Within r2SCAN with a full core hole, an O atom (neighbours Ga at 1.85 Å (which has 5 O), Ga at 2.02 Å (5 O), In at 2.09 Å (6 O)) in amorphous indium gallium zinc oxide with an atomic ratio of In:Ga:Zn = 2:3:1 (melt-quench model no. 2, without defects, 1 eV smearing, energy calibration from the experimental ZnO peak position) (remark: not checked against measurements; a learned potential made the glass) is found to have a peak cross-section of the O K-edge absorption (1st of 4 peaks) of 0.99 Mb, a peak cross-section of the O K-edge absorption (2nd of 4 peaks) of 0.73 Mb, a peak cross-section of the O K-edge absorption (3rd of 4 peaks) of 0.90 Mb and a peak cross-section of the O K-edge absorption (4th of 4 peaks) of 0.48 Mb.

An O atom (neighbours Ga at 1.78 Å (which has 4 O), Ga at 1.86 Å (5 O); 2.41 Å from the defect) at an O vacancy (charge +2; the missing O was bonded to 3 Ga; nearest metals Ga at 1.9 Å, Ga at 2.2 Å, Ga at 2.8 Å, Ga at 3.0 Å and Ga at 3.3 Å) in amorphous In-Ga-O with In:Ga = 1:5 (1 eV broadening applied, energy calibrant: measured ZnO peak) was studied in LAK with a full core hole on r2SCAN geometries (remark: not checked against measurements; a learned potential made the glass; includes a lasting rearrangement of the glass), where its peak cross-section of the O K-edge absorption (1st of 4 peaks) equals 1.04 Mb, its peak cross-section of the O K-edge absorption (2nd of 4 peaks) equals 0.94 Mb, its peak cross-section of the O K-edge absorption (3rd of 4 peaks) equals 0.45 Mb and its peak cross-section of the O K-edge absorption (4th of 4 peaks) equals 0.36 Mb.

An O atom (neighbours In at 2.09 Å (which has 5 O), In at 2.17 Å (6 O), In at 2.28 Å (6 O), In at 2.42 Å (6 O)) in amorphous indium gallium zinc oxide with an atomic ratio of In:Ga:Zn = 3:2:1 (melt-quench model no. 1, without defects, 1 eV smearing, energy calibration from the experimental ZnO peak position) was studied in LAK with a full core hole on r2SCAN geometries (remark: not checked against measurements; a learned potential made the glass), where its peak cross-section of the O K-edge absorption (1st of 3 peaks) equals 1.07 Mb, its peak cross-section of the O K-edge absorption (2nd of 3 peaks) equals 0.84 Mb and its peak cross-section of the O K-edge absorption (3rd of 3 peaks) equals 0.36 Mb.

Within r2SCAN with half a core hole, an O atom (neighbours Zn at 2.10 Å (which has 4 O), In at 2.10 Å (5 O), In at 2.18 Å (5 O), In at 2.24 Å (6 O)) in amorphous indium gallium zinc oxide with an atomic ratio of In:Ga:Zn = 3:1:1 (melt-quench model no. 5, without defects, 1 eV smearing, energy calibration from the experimental ZnO peak position) (remark: not checked against measurements; a learned potential made the glass) is found to have a peak cross-section of the O K-edge absorption (1st of 4 peaks) of 1.14 Mb, a peak cross-section of the O K-edge absorption (2nd of 4 peaks) of 0.80 Mb, a peak cross-section of the O K-edge absorption (3rd of 4 peaks) of 0.84 Mb and a peak cross-section of the O K-edge absorption (4th of 4 peaks) of 0.56 Mb.